{"compound": "Sb2SSeTe", "space_group": "R3m, No. 160", "method": "PBE+D3(BJ)", "lowest zone-center optical phonon frequency (negative if imaginary) [1/cm]": 49.97}
{"compound": "γ-TiAl", "space_group": "P4/mmm, No. 123", "method": "PBEsol+SOC", "near-Fermi-level density of states (DOS, window half-width ≈ 0.2 eV) [states/eV per atom]": 0.913, "average Fermi velocity [10⁵ m/s]": 3.682}